First-principles data

| compound | symmetry | system | theory | dopant's formation energy in mid-gap [eV] |
|---|---|---|---|---|
| CsAlAs2Se5 | P1, triclinic | Ge dopant on an As site | the study of a defect (r2SCAN, against HSE06's band edges, with one trapped carrier's self-interaction removed) | 0.83 |